[HSE] CdZn5Se4Te2 (space group P31m, trigonal): theoretical energy band gap = 1.9 eV
[HSE06@PBE] KNaTa2O6 (space group Amm2), at 10 GPa: theoretical energy band gap = 4.1 eV
[DFT-LDA] C13H11Br2N2Sb (space group Cm), +2% biaxial strain in the (001) plane: theoretical energy band gap = 1.9 eV
[MN12-SX] ordered Cs0.5Na0.5O4Br0.5Cl0.5 (space group R3m, rhombohedral): theoretical energy band gap = 6.1 eV
[HSE] HgCd4Se2Te3 (space group R3m): theoretical energy band gap = 0.8 eV
[HSE] TiSn3S4Te4 (space group C2, monoclinic): theoretical energy band gap = 0.0 eV
[HSE] VRe2 (space group Fd-3m, cubic): theoretical energy band gap = 0.0 eV
[rev-vdW-DF2] W3PtS6Se2 (space group P3m1, trigonal), on the lattice of Zr3PtS6Se2: theoretical energy band gap = 0.0 eV